Simulation summary

InZnBa (space group C2/m, #12) | DFT (r2SCAN) | incompressibility: 23 GPa
GaBr (space group Cmcm, #63) | r²SCAN+rVV10 | total magnetic moment per atom: 0.00 μ_B/atom
Rb2AgLuF6 (space group P21/c) | hybrid DFT (HSE06) | ΔH_f: -3.07 eV/atom
ZnLiKS₂ (space group I4̄m2, #119) | DD-r²SCANH with spin-orbit coupling | computed E_gap: 4.71 eV
BaCaAg3 (space group Cmcm) | DFT (r2SCAN) | average volume per atom: 28.6 Å^3/atom
Li₂SbF₅ (space group Cm, #8), carriers: electrons | hybrid DFT (HSE06) | minimum vertical separation between the two lowest conduction bands near the CBM (HSE06 without SOC, up to 5 eV): 0.61 eV
AlY₄Se₃ (space group Pm3̄m, #221) | linear response in r²SCAN | electron-phonon coupling strength: 0.21
BiCsO₂ (space group C2/c, #15) | DD-RSH-CAM with spin-orbit coupling | computed E_gap: 4.59 eV
Hf₃B₄ (space group Immm, #71) | r²SCAN, from the Fermi surface | ⟨ħω_p⟩: 4.36 eV
Tm₂CaO₄ (space group Pnma, #62) | DFT (r2SCAN) | high-frequency dielectric constant ε_∞: 3.87 | min. optical phonon freq. (Γ point): 42 1/cm | max. Gamma-point phonon frequency (incl. LO/TO splitting): 672 1/cm | average polar-mode frequency ⟨ω⟩: 74 1/cm
Zn₃Mg₂SeS₄ (space group I4̄m2, #119) | DFT (r2SCAN) | static k value: 7.8
MoIn₂O₆ (space group P4₂/mnm, #136) | r²SCAN+rVV10 | G-modulus: 72 GPa | Young's modulus: 191 GPa